Calculated properties

SevenNet-0 (machine-learned potential) gives TiMoTaO6 (P-31c) a shear modulus (Hill average) of 61.30 GPa, a Young's modulus (Hill average) of 163.5 GPa, an elastic constant C11 of 290.2 GPa, an elastic constant C12 of 157.0 GPa, an elastic constant C13 of 118.7 GPa and an elastic constant C33 of 175.3 GPa.

GFN1-xTB (tight binding) gives orthorhombic Ru7Pt (Fmm2) (uniaxial strain ε = -2% along [010]) an energy relative to the unstrained cell of 5.876 meV/atom and a uniaxial stress, positive in tension of -7.167 GPa.

MN12-SX predicts that orthorhombic MgCdHgSe3 (C222_1) (using the MgCdHgS3 cell parameters) has a calculated smallest direct gap of 2.386 eV.

r2SCAN0 gives orthorhombic CAuClSe (Cmcm) ((010)-plane biaxial strain: -0.5%) a calculated band gap of 3.83 eV.

PET-OMat-S (machine-learned potential) predicts that tetragonal CaIr2In7 (I4/mmm) has a shear modulus (Hill average) of 24.74 GPa, a Young's modulus (Hill average) of 65.82 GPa, an elastic constant C11 of 103.2 GPa, an elastic constant C12 of 43.07 GPa, an elastic constant C13 of 48.19 GPa and an elastic constant C33 of 95.92 GPa.

r2SCAN+rVV10 predicts that LuPt7 (Fm-3m) (remark: doubtful) has a density of states within about 0.2 eV of the Fermi level of 0.958 states/eV per atom.

hybrid DFT (HSE06) predicts that GeN (Pnnm) (remark: doubtful: the cell may not be fully relaxed) has a density of 4.949 g/cm³ and a lattice constant a of 4.945 Å.

DD-r2SCANH gives thiourea (thiocarbamide) phase VI (Pnma) (at 3 GPa) a calculated smallest direct gap of 5.500 eV.

DFT (PBEsol) predicts that tetragonal La4PSe3 (I4/mmm) ((001)-plane biaxial strain: +2.25%) has a density of states within about 0.2 eV of the Fermi level of 0.524 states/eV per atom, an energy relative to the unstrained cell of 16.65 meV/atom and a mean in-plane stress, positive in tension of 4.075 GPa.

r2SCAN+rVV10 predicts that monoclinic C2H8ZnN2O4Te2 (P2_1/c) (at 8 GPa) (remark: doubtful) has a mean electron mass of 0.89 m_e.

DFT (r2SCAN) predicts that Cs6TaNbPo8 (P-43m) has an energy of formation of -0.79 eV/atom.

DFT (PBEsol) predicts that PdAlSn (R3m) has a volume of 18.3 Å³/atom.